Computed values

compound & space group & system & method & remark & result \\
\hline
Nb2VMn3 & P63/mmc & spins parallel & DFT (PBEsol) & doubtful & largest spin moment on one atom 0.364 μB \\
rhombohedral NaNCO & R-3 & - & rev-vdW-DF2 & - & energy of formation -0.3 eV/atom \\
LiScPdGe & P-43m & - & SCAN & - & density of states within about 0.4 eV of the Fermi level 0.419 states/eV per atom \\
C4Br4S3 & P-1 & - & r2SCAN+D3(BJ) & - & shear modulus (Hill average) 4.93 GPa; Young's modulus (Hill average) 12.83 GPa; Poisson's ratio (Hill average) 0.301 \\
hexagonal Zn$_{3}$Pt$_{2}$Ce & P6/mmm & -3% isotropic strain within the (0001) plane & DFT (PBEsol) & doubtful & net moment 0.0 μB/atom \\
tetragonal NbZr$_{4}$C$_{4}$ & I4/m & - & HSE12s & - & density of states within about 0.2 eV of the Fermi level 0.427 states/eV per atom; shear modulus (Hill average) 128.9 GPa; Young's modulus (Hill average) 320.4 GPa; elastic constant C11 409.2 GPa; elastic constant C12 76.12 GPa; elastic constant C13 137.0 GPa \\
monoclinic Y$_{6}$Sb$_{5}$S & C2/m & in the Y$_{6}$As$_{5}$S lattice & r2SCAN meta-GGA & - & density of states within about 0.4 eV of the Fermi level 0.180 states/eV per atom \\
tetragonal Ti$_{2}$ZrHfAs$_{2}$ & I4mm & - & HSE06 hybrid DFT & - & density of states within about 0.4 eV of the Fermi level 0.415 states/eV per atom \\
rhombohedral Ge$_{3}$Si$_{3}$N$_{8}$ & R3 & uniaxial [0001] strain of +3%, laterally clamped & HSE06 hybrid DFT & - & calculated smallest direct gap 4.479 eV; energy relative to the unstrained cell 13.72 meV/atom; uniaxial stress, positive in tension 14.25 GPa \\
tetragonal Al$_{3}$RhCu$_{2}$ & P4/mmm & in the Ru$_{2}$RhAl$_{3}$ lattice & DFT (PBEsol) & - & density of states within about 0.2 eV of the Fermi level 0.329 states/eV per atom \\
monoclinic ZnPb$_{2}$O$_{2}$Cl$_{2}$ & C2/m & - & DFT-LDA & doubtful: it includes the strain energy of another functional's geometry & energy of formation -1.4 eV/atom \\
monoclinic CdZnMg$_{4}$O$_{6}$ & C2 & +1% strain applied along the [010] axis & PET-MAD-S 1.6 (machine-learned potential) & - & volume 10 Å³/atom \\
thortveitite-type Sc$_{2}$Si$_{2}$O$_{7}$ & - & - & SevenNet-0 (machine-learned potential) & - & energy of formation -3.2 eV/atom \\
monoclinic SbS$_{2}$ & C2/m & -3% isotropic strain within the (001) plane & r2SCAN+D3(BJ) & - & calculated band gap 1.4 eV \\
monoclinic Al$_{2}$WTi$_{2}$ & C2/m & - & EAM (force field) & doubtful: it relaxed to a cell whose proportions differ from the given one's by over 8% & shear modulus (Hill average) 32.83 GPa; Young's modulus (Hill average) 87.59 GPa; Poisson's ratio (Hill average) 0.334; longitudinal speed of sound in a polycrystal 4.587 km/s; transverse speed of sound in a polycrystal 2.289 km/s; elastic Debye temperature 293.5 K \\
tetragonal Al$_{5}$PAs$_{2}$Sb$_{2}$ & I-4m2 & - & r2SCAN meta-GGA & - & mean electron mass 0.23 m_e \\
tetragonal SnPt$_{4}$Sr$_{2}$GeSi$_{2}$ & P-4m2 & at p = 8 GPa & TPSS & - & density of states within about 0.2 eV of the Fermi level 0.408 states/eV per atom \\
trigonal SnIn$_{2}$STe$_{2}$ & P3m1 & - & r2SCAN meta-GGA & - & energy of formation -0.4 eV/atom \\
rhombohedral GaIn$_{6}$P$_{7}$ & R3 & - & r2SCAN meta-GGA & - & volume 25 Å³/atom \\
trigonal MoTaCN & P3m1 & +1% isotropic strain within the (0001) plane & OFR2 & - & density of states within about 0.4 eV of the Fermi level 0.427 states/eV per atom \\
monoclinic Sn$_{3}$Si$_{2}$GeN$_{8}$ & Cm & at p = 10 GPa & LAK & - & mean electron mass 0.32 m_e \\
hexagonal In$_{3}$PdIrTi$_{3}$ & P-6 & - & DFT (PBEsol) & - & energy of formation -0.5 eV/atom \\
Ba2Cu2ZnO2S2 & I4/mmm & - & r2SCAN meta-GGA & - & hole mass (harmonic mean over directions) 0.800 m_e \\
InMnGaCl6 & P312 & spins alternating (10-11) planes & vdW-DF-C09 & doubtful: it includes the strain energy of another functional's geometry & energy relative to the ferromagnetic start -2.96 meV per Mn atom \\